When a neutral Li vacancy in triclinic NaLiMnS2 [P1, no. 1] (30-atom simulation cell, with respect to the elemental phases) is calculated with r2SCAN meta-GGA, the ΔEf is 3.29 eV.
When a neutral O vacancy in tetragonal UOTe [P4/nmm, no. 129] (24-atom simulation cell, with respect to the elemental phases) is calculated with r2SCAN meta-GGA (remark: doubtful: it includes the strain energy of another functional's geometry), the ΔEf is 5.27 eV.
When a neutral Ni vacancy (site 1 of 2) in TaNi6Zn [P-6m2] (24-atom cell, from the pure elements) is calculated with r2SCAN+rVV10, the ΔEf is 1.64 eV.
When a neutral Ge vacancy (site 2 of 5) in triclinic Ge5Si5C2 [P1, no. 1] (48-atom simulation cell, with respect to the elemental phases) is calculated with PET-OMAD-S (machine-learned potential), the ΔEf is 1.09 eV.
We ran DFT-LDA on a neutral S vacancy (site 1 of 2) in monoclinic Cd2OS [Cm, no. 8] (32-atom simulation cell, with respect to the elemental phases) (remark: doubtful: it includes the strain energy of another functional's geometry) and found that its ΔEf is 2.62 eV.
We ran r2SCAN meta-GGA on neutral antisite In on the Au sublattice in monoclinic Au4In [C2/m, no. 12] (Au-rich limit, 30-atom supercell) and found that its ΔEf is 0.43 eV.
When a neutral N vacancy (next to 3 Hf and 3 Sc) in Sc4HfN4 [R-3m] (36-atom cell, from the pure elements) is calculated with r2SCAN meta-GGA (remark: doubtful), the ΔEf is 4.41 eV.
We ran HSE06 hybrid DFT on a neutral C vacancy (next to 6 Ti) in Ti3MoC4 [R-3m] (32-atom cell, from the pure elements) (remark: doubtful: it includes the strain energy of another functional's geometry) and found that its ΔEf is 1.05 eV.
When a neutral Cd vacancy (site 4 of 6) in monoclinic Cd3SeTe2 [Cm, no. 8] (36-atom simulation cell, with respect to the elemental phases) is calculated with HSE06 hybrid DFT (remark: doubtful: it includes the strain energy of another functional's geometry), the ΔEf is 3.78 eV.
When a neutral Ge vacancy (4-fold site) in triclinic Nb4Pt5Ge5 [P1, no. 1] (28-atom simulation cell, with respect to the elemental phases) is calculated with rVV10 (remark: doubtful: it includes the strain energy of another functional's geometry), the ΔEf is 3.47 eV.
We ran HSE06 hybrid DFT on a neutral Ga vacancy (5-fold site) in orthorhombic CaAuZnGa2 [Imm2, no. 44] (25-atom simulation cell, with respect to the elemental phases) (remark: doubtful: it includes the strain energy of another functional's geometry) and found that its ΔEf is 1.21 eV.
When a neutral La-on-Pd antisite in La3Pd [Cmcm] (24-atom cell, Pd-rich) is calculated with HSE06 hybrid DFT (remark: doubtful: it includes the strain energy of another functional's geometry), the ΔEf is 3.11 eV.
When a neutral H interstitial in stillwellite-type SrBPO5 (24-atom simulation cell, with respect to the elemental phases) is calculated with optB88-vdW (remark: doubtful: it includes the strain energy of another functional's geometry), the ΔEf is 2.88 eV.
We ran r2SCAN+D3(BJ) on a neutral Hf-on-V antisite in HfVO4 [P2/c] (24-atom cell, from the pure elements) (remark: doubtful: it includes the strain energy of another functional's geometry) and found that its ΔEf is -2.78 eV.
When a neutral Te vacancy (next to 4 Ga and 2 In) in tetragonal In2GaTe2Se [I4mm, no. 107] (30-atom simulation cell, with respect to the elemental phases) is calculated with DFT-LDA (remark: doubtful: it includes the strain energy of another functional's geometry), the ΔEf is 1.28 eV.
We ran DFT (PBEsol) on a neutral Al vacancy (site 2 of 3) in tetragonal Sr2MgAu3Al4 [P-4m2, no. 115] (30-atom simulation cell, with respect to the elemental phases) and found that its ΔEf is 1.67 eV.
We ran DFT-LDA on a neutral Ni self-interstitial in triclinic SrMg11Ni [P-1, no. 2] (26-atom simulation cell, with respect to the elemental phases) (remark: doubtful: it includes the strain energy of another functional's geometry) and found that its ΔEf is -0.18 eV.
We ran r2SCAN meta-GGA on a neutral I self-interstitial in rhombohedral Ra2AsI [R-3m, no. 166] (28-atom simulation cell, with respect to the elemental phases) and found that its ΔEf is -0.33 eV.
We ran vdW-DF2 on a neutral Si vacancy (site 1 of 4) in trigonal Sn5Ge3Si4 [P3m1, no. 156] (36-atom simulation cell, with respect to the elemental phases) (remark: doubtful: it includes the strain energy of another functional's geometry) and found that its ΔEf is -1.25 eV.
When a neutral Ca vacancy (14-fold site) in tetragonal Ca3PdAg2 [P4/mmm, no. 123] (24-atom simulation cell, with respect to the elemental phases) is calculated with PET-MAD-S 1.6 (machine-learned potential), the ΔEf is 1.58 eV.
We ran DFT (PBEsol) on neutral antisite Te on the Ti sublattice in tetragonal Ti4SnTe8 [I-4m2, no. 119] (26-atom simulation cell, with respect to the elemental phases) and found that its ΔEf is 2.50 eV.
When a neutral Si vacancy (site 2 of 7) in triclinic SnGe2Si7 [P1, no. 1] (30-atom simulation cell, with respect to the elemental phases) is calculated with MS0 (remark: doubtful: it includes the strain energy of another functional's geometry), the ΔEf is 2.55 eV.
We ran DFT (PBEsol) on a neutral Al vacancy (2-fold site) in hexagonal BaPd2Al9 [P6/mmm, no. 191] (24-atom simulation cell, with respect to the elemental phases) and found that its ΔEf is 0.43 eV.
We ran r2SCAN+SOC on a neutral Au vacancy in Sr2Ca2Au [C2/m] (30-atom cell, from the pure elements) (remark: doubtful: it includes the strain energy of another functional's geometry) and found that its ΔEf is 2.01 eV.